First-principles data

compound & space group & system & theory & remark & result & measured \\
\hline
orthorhombic GaAl$_3$As$_4$ & Amm2, no. 38 & -2.4% biaxial strain in the (100) plane & GLLB-SC & - & calculated E$_{gap}$ 1.65 eV & unstrained Ga0.25Al0.75As (alloy, F-43m): band gap 2.0 eV (300 K, indirect, Schottky barrier photoresponse) \\
NbTe2 & - & sheet & SevenNet-l3i5 (machine-learned potential) & without LO-TO splitting & highest-frequency Γ mode without LO–TO splitting 187 cm^-1 & - \\
orthorhombic MnFeSeTe & Pmm2, no. 25 & - & rev-vdW-DF2 & - & a 3.579 Å; lattice constant b 3.603 Å; unit cell dimension c 6.129 Å; crystallographic density D$_x$ 6.667 g/cm3; mean nearest-neighbour distance 2.435 Å & - \\
rhombohedral Al$_2$NP & R3m, no. 160 & on the lattice of Ga2NP & PBEsol & - & mean nearest-neighbour distance 2.048 Å; average Al-site bond length (first coordination sphere) 2.111 Å & - \\